Computed values

Compound; Symmetry; Case; Method; Remark; Result; experimental value
cubic ordered KTa0.5Nb0.5O3; Fm-3m, No. 225; -; DFT-r2SCAN; -; "Hill-averaged shear modulus GH 129.7 GPa; Hill Young's modulus EH 320.6 GPa; KTaO3–KNbO3 mixing energy (Pm-3m endmembers as reference) 0.425 meV per atom; Poisson's ratio from the Hill-averaged bulk and shear moduli 0.236; polycrystalline longitudinal elastic wave velocity vl 8.024 km s⁻¹; vt (polycrystal) 4.718 km s⁻¹"; -
(100)-oriented orthorhombic As2BaMgSr surface; Cmc2_1, No. 36; 9.0 Å slab; DFT-HSE06; -; surface energy σ 0.84 J m-2; -
hP12-B2W; -; point defect Ag_W, 1 of 16 replaced; r2SCAN+SOC; doubtful: it includes the strain energy of another functional's geometry; energy of substitution 3.63 eV; -
rhombohedral As2CrLa; R-3m, No. 166; -; HSEsol; -; magnetic moment per atom 0.74 μB per atom; -
triclinic ordered PbS0.75Se0.25; P-1, No. 2; neutral point defect Se_S (site 2 of 4), 32 atoms per supercell, pure elements as reference; DFT-PBEsol; -; E_form 0.09 eV; -
ZrCuGa; P-6m2; -; MACE-MPA-0 (machine-learned potential); -; "C44 64.30 GPa; Poisson's ratio from the Hill-averaged bulk and shear moduli 0.257; polycrystalline longitudinal elastic wave velocity vl 4.970 km s⁻¹; vt (polycrystal) 2.844 km s⁻¹; θD^el 368.4 K"; -
rhombohedral Au; R-3m, No. 166; neutral point defect O_i, 27-atom supercell; rVV10; doubtful; N(E) within ~0.4 eV of EF 0.274 states/eV per atom; -
cubic ordered MnRuRhSi0.75Ge0.25; P-43m, No. 215; -; DFT-r2SCAN; -; "N(E) within ~0.4 eV of EF 0.454 states/eV per atom; spin polarization near the Fermi level 89.16 %; maximum local spin moment 3.640 μB"; -
MnFe4Co3; R-3m; neutral Mn vacancy, 32-atom cell, from the pure elements; DFT-r2SCAN; -; E_form 2.60 eV; -
(100)-oriented orthorhombic CGa2Ta4 surface; Pbam, No. 55; 7.2 Å slab; GAM; doubtful: it includes the strain energy of another functional's geometry; surface energy σ 2.59 J m-2; -
(111)-oriented cubic Cl6Cs2Os surface; Fm-3m, No. 225; 11.7 Å slab; AM05; -; calculated energy band gap 0.00 eV; -
Ca9Sn3O2; P-3m1; In substituting for Sn (site 2 of 2), 1 in 6; PET-OMat-S+D3(BJ) (machine-learned potential); -; energy of substitution 1.03 eV; -
trigonal CaGePt; P31m, No. 157; neutral point defect Ca_Pt (next to 6 Ca and 3 Ge), 27-atom supercell; DFT-r2SCAN; -; N(E) within ~0.4 eV of EF 0.405 states/eV per atom; -
(11-20)-oriented trigonal CdPbS3Sn surface; P3m1, No. 156; 4.0 Å slab; DFT-HSE06; -; surface energy σ 0.07 J m-2; -
O3Rh2(II); -; -; vdW-DF3-opt2; -; calculated energy band gap 0.60 eV; Rh2O3 (Rh2O3-I, corundum, R-3c): optical gap 1.22 eV (indirect, weak transition near 830 nm, reflectance)
tetragonal In2ZnZr3; P4/mmm, No. 123; -; HISS; -; calculated energy band gap 0.00 eV; -
trigonal CMoV; P3m1, No. 156; -; DFT-PBEsol; -; "N(E) within ~0.4 eV of EF 0.483 states/eV per atom; Hill-averaged shear modulus GH 155.4 GPa; Hill Young's modulus EH 389.1 GPa; C11 516.8 GPa; C12 120.2 GPa; C13 150.6 GPa"; -
triclinic Ba2O6SSi2Zn; P1, No. 1; close dopant pair; SG4; doubtful: it includes the strain energy of another functional's geometry; defect pairing energy (negative when pairing is favourable) 0.818 eV; -
triclinic CuC4NH3I; P-1, No. 2; -; mBEEF; doubtful; hole conductivity effective mass (directional harmonic mean) 2.457 m_0; -
BaY2S3; P-3m1; Ta substituting for Y, 1 in 8; DFT-r2SCAN; -; "lattice parameter a 4.006 angstrom; c lattice constant 10.20 angstrom; average bond length at the dopant site (6 nearest neighbors) 2.678 angstrom; change in cell volume per atom -2.406 %"; -
cubic Ba2InO6Os; Fm-3m, No. 225; -; HSEsol; not the ground state; "calculated width of the largest electronic gap close to EF 2.151 eV; calculated energy gap between occupied and unoccupied states 2.151 eV; maximum local spin moment 1.661 μB"; -
(110)-oriented tetragonal Ga8Sn surface; I4/mmm, No. 139; 12.3 Å slab; PET-MAD-S 1.6 (machine-learned potential); -; surface energy σ 0.49 J m-2; -
tetragonal AuBi2Y; P4/mmm, No. 123; neutral point defect V_Y, 32 atoms per supercell, pure elements as reference; vdW-DF-cx; doubtful: it includes the strain energy of another functional's geometry; E_form 2.35 eV; -
(111)-oriented cubic N2U surface; Fm-3m, No. 225; 9.0 Å slab; rSCAN; doubtful: it includes the strain energy of another functional's geometry; surface energy σ 1.11 J m-2; -